Simulation summary

* WO3 model cluster WO2(OH)-OWO2OH at the first transition state of its tungsten–oxygen bond cleavage by HBr in aqueous medium, 3 further explicit waters, etchant at 1 mol/L, its parts already together, a path on which the metal first binds the new group; at this point: W-Br forms: ωB97M-V/SMD//B3LYP-D4 W-O Wiberg bond order (bond to the leaving group) 1.02, WBI(W–Br, forming) 0.09